Computed values

Rh [Fm$\bar{3}$m], free-standing 0.44 nm thick (111) film, 2 atomic layers, in a competing spin state with moments of up to 1.24 μB that sum to 2.48 μB
functional: DFT-r2SCAN
remark: the relaxation wasn't fully converged; magnetic here, unlike the bulk, perhaps spuriously; its moments are unsure
relative energy per 2-atom cell (above its spin state with moments of up to 0.06 μB that sum to 0.12 μB): 0.008 eV